orthorhombic Zr2TeSe in Imma; r2SCAN+D3(BJ)-ATM; formation energy per atom: -1.21 eV per atom
tetragonal TiZn2Sn in P4/mmm; LDA; formation energy per atom: -0.26 eV per atom